Computed values

Formula	Space group	Method	Mixing energy relative to AlSb and BSb in the P42/mnm structure [meV atom⁻¹]
AlB7Sb8	Imm2	PBEsol	101.9